## Si dangling bond (backed by two Si and one Ge) with added F near the interface of nitrided SiO2 on Si0.75Ge0.25(110) strained to Si, distance from interface 2 into the Si0.75Ge0.25: 1.0 Å
HISS results
remark: one site in one model; the site was built around H, so may be tight; a lower structure may be missing; not checked against measurements
E_bind of F (isolated-atom reference, positive = stable against loss of the atom), same charge 0 with and without the atom: 5.71 eV
binding energy relative to an isolated F atom (positive if bound) with the Fermi level at the valence band maximum of Si0.75Ge0.25: 5.71 eV
binding energy relative to an isolated F atom with the Fermi level at midgap of Si0.75Ge0.25 (positive = bound): 5.71 eV
F binding energy relative to the gas-phase atom (positive when bound, electron chemical potential at the Si0.75Ge0.25 CBM): 5.52 eV

## V_N + F near the Al2O3/Al0.25Ga0.75N(0001) interface, 1.5 Å from the Al2O3/Ga-face Al0.25Ga0.75N(0001) interface (interface 1), on the Al0.25Ga0.75N side
HISS results
remark: one site in one model; not checked against measurements
E_bind of F (isolated-atom reference, positive = stable against loss of the atom), same charge 0 with and without the atom: 5.59 eV
F binding energy relative to the gas-phase atom (positive when bound, electron chemical potential at the Al0.25Ga0.75N CBM): 4.87 eV

## C on Si's site with added F near the interface of SiO2 on the polar faces of 4H-SiC, 3.2 Å into the 4H-SiC from interface 1, the Si face, (0001), of 4H-SiC against SiO2
HSE06 results
remark: one site in one model; includes a wider rearrangement of the stack; not checked against measurements
E_bind relative to an isolated F atom (Fermi energy at the 4H-SiC VBM, positive for exothermic binding): 3.42 eV

## V_N + F near the HfO2/GaN(0001) interface, 1.5 Å from the HfO2/Ga-face GaN(0001) interface (interface 1), on the GaN side
HSE06 results
remark: one site in one model; includes a wider rearrangement of the stack; its depth differs with its charge; not checked against measurements
E_bind of F (isolated-atom reference, positive = stable against loss of the atom), same charge 0 with and without the atom: 5.17 eV

## threefold-coordinated Si site (two Si neighbors, one O neighbor) with F added to its dangling bond near the HfSiO4/Si(001) boundary, 0.7 Å deep in Si, interface 1, top HfSiO4/Si(001) interface
r²SCAN results
remark: one site in one model; the site was built around H, so may be tight; a lower structure may be missing; not checked against measurements
E_bind of F (isolated-atom reference, positive = stable against loss of the atom), same charge 0 with and without the atom: 6.17 eV
energy required to remove F as a free atom with E_F at the top of the Si valence band: 6.13 eV
binding energy E_b with respect to a free F atom (E_F at Si mid-gap, E_b > 0 if bound): 6.17 eV
energy required to remove F as a free atom with E_F at the bottom of the Si conduction band: 6.17 eV

## tin substituting for indium together with added fluorine near the amorphous HfO2/amorphous In2O3 interface, at a depth of 3.0 Å in amorphous In2O3 from interface 1
HISS results
remark: one site in one model; includes a wider rearrangement of the stack; not checked against measurements
E_bind of F (isolated-atom reference, positive = stable against loss of the atom), same charge +2 with and without the atom: 3.52 eV
fluorine binding energy (positive when bound, relative to the free atom) for E_F at the top of the valence band of amorphous In2O3: 0.96 eV
detachment energy of fluorine as a free atom when the Fermi level lies at midgap of amorphous In2O3: 2.44 eV

## N-vacancy center plus extra F in the near-interface region of the Si2N2O/Si(001) structure, depth in Si = 0.2 Å, relative to interface 1
HSE06 results
remark: one site in one model; the defect moves or rebonds away from this site; not checked against measurements
E_bind of F (isolated-atom reference, positive = stable against loss of the atom), same charge +1 with and without the atom: 4.45 eV
energy required to remove F as a free atom with E_F at the top of the Si valence band: 4.55 eV
binding energy E_b with respect to a free F atom (E_F at Si mid-gap, E_b > 0 if bound): 5.01 eV

## SiO2 on Si(110), Si dangling bond (backed by three Si, a centre of the Pb family) with added F near the interface, 0.9 Å into the Si from interface 2
HISS results
remark: one site in one model; the site was built around H, so may be tight; a lower structure may be missing; not checked against measurements
E_bind of F (isolated-atom reference, positive = stable against loss of the atom), same charge 0 with and without the atom: 5.41 eV
energy required to remove F as a free atom with E_F at the top of the Si valence band: 5.17 eV
binding energy E_b with respect to a free F atom (E_F at Si mid-gap, E_b > 0 if bound): 5.41 eV
energy required to remove F as a free atom with E_F at the bottom of the Si conduction band: 5.41 eV

## V_N + F near the Al2SiO5/GaN(0001) interface, 0.8 Å from the Al2SiO5/N-face GaN(000-1) interface (interface 2), on the GaN side
HISS results
remark: one site in one model; includes a wider rearrangement of the stack; not checked against measurements
E_bind of F (isolated-atom reference, positive = stable against loss of the atom), same charge +2 with and without the atom: 6.47 eV
E_bind of F (isolated-atom reference, positive = stable against loss of the atom), same charge +1 with and without the atom: 3.32 eV
binding energy relative to an isolated F atom (positive if bound) with the Fermi level at the valence band maximum of GaN: 5.30 eV
binding energy relative to an isolated F atom with the Fermi level at midgap of GaN (positive = bound): 5.53 eV

## an O vacancy with added F near the interface of amorphous Al2O3 on amorphous SiO2, 1.7 Å into the amorphous SiO2 from interface 1
r²SCAN results
remark: one site in one model; includes a wider rearrangement of the stack; not checked against measurements
F binding energy with E_F at the conduction band edge of a-Al2O3 (free-atom reference, positive = bound): 5.33 eV

## O vacancy with added F near the amorphous HfO2/amorphous Al2O3 interface, at a depth of 0.9 Å in amorphous HfO2 from interface 1
HISS results
remark: one site in one model; the defect moves or rebonds away from this site; a lower structure may be missing; not checked against measurements
fluorine binding energy (positive when bound, relative to the free atom) for E_F at the top of the valence band of amorphous HfO2: 1.79 eV
detachment energy of fluorine as a free atom when the Fermi level lies at midgap of amorphous HfO2: 4.97 eV